Computed values

PW91 gives Au2Cu (P-3m1) a DOS near EF (about ±0.2 eV) of 0.281 states/eV per atom and a mean Fermi speed of 11.87 10⁵ m/s.
PBE+D3(BJ) predicts that chalcopyrite copper gallium diselenide (I-42d) (remark: doubtful: it includes the strain energy of another functional's geometry) has a ΔHf of -0.43 eV/atom. Experiment gives it a formation enthalpy of -316.6 kJ/mol.
DFT (PBEsol) gives B27 titanium monosilicide (100) (film thickness 12.9 Å) a DOS near EF (about ±0.2 eV) of 0.534 states/eV per atom.
r²SCAN+D3(BJ) predicts that a Cl-for-Te substitution (site 1 of 6) in MoS2Te6W3 (Pm) (16.7% Cl substitution) has a DOS near EF (about ±0.4 eV) of 0.243 states/eV per atom.
MS2 predicts that BGaS2 (P-6m2) has a calculated largest Eg near the Fermi energy of 1.658 eV and a calculated HOMO-LUMO energy gap ΔEHL of 1.658 eV.
DFT (PBEsol) predicts that Ba4Zr2SnPbO12 (I4/mmm) (remark: doubtful) has a harmonic mean of the directional hole effective masses of 1.285 m_0.
DFT (PBEsol) gives InN2Sc (P2/m) (remark: doubtful) a harmonic mean of the directional hole effective masses of 0.610 m_0.
PBE+D3 predicts that a sheet of Li3AlGa2S6 (C2) (1 layer) (remark: doubtful: it includes the strain energy of another functional's geometry) has a cleavage energy of 0.31 J/m².